Simulation summary

Compound & System & Theory & Remark & Electrostatic potential difference Δφ at reaction coordinate s = 0.34 Å, vacuum above minus below [V] & Electrostatic potential difference Δφ at reaction coordinate s = 0.68 Å, vacuum above minus below [V] & Electrostatic potential difference Δφ at reaction coordinate s = 1.02 Å, vacuum above minus below [V] & Electrostatic potential difference Δφ at reaction coordinate s = 1.36 Å, vacuum above minus below [V] & Electrostatic potential difference Δφ at reaction coordinate s = 1.69 Å, vacuum above minus below [V] & Electrostatic potential difference Δφ at reaction coordinate s = 2.04 Å, vacuum above minus below [V] \\
\hline
an α-In2Se3-type monolayer of GaInSe2Te (Se-Ga-Te-In-Se from the bottom) & the polar form is the one with its fourfold metal below, uniform polarization reversal at fixed lattice, starting with the fourfold metal below and sixfold above, s is the path length over all atoms & r²SCAN+rVV10 & not checked against measurements; rough, as the gap is nearly or fully closed & -1.09 & -1.04 & -0.92 & -0.73 & -0.51 & -0.31 \\